Calculated properties

| formula | symmetry | method | result |
|---|---|---|---|
| monoclinic Sr5YO6 | C2/m, no. 12 | r2SCAN | magnetic moment 0.0 μB per atom |
| Ag2MgSiTe4 | I-4 | Boltzmann equation in r2SCAN+rVV10 | relative coherence contribution to the lattice thermal conductivity at 300 K (BTE, r2SCAN) 10.25 %; ratio of largest to smallest principal lattice thermal conductivity at 300 K from the phonon Boltzmann equation at the r²SCAN level 1.11; lowest principal lattice thermal conductivity at 300 K from the phonon Boltzmann equation with r2SCAN force constants 0.83 W m⁻¹ K⁻¹; mean fractional phonon linewidth at T = 300 K from r²SCAN Boltzmann transport calculations 4.05 %; average lattice thermal conductivity at 300 K from the Boltzmann transport equation with r2SCAN 0.89 W m⁻¹ K⁻¹ |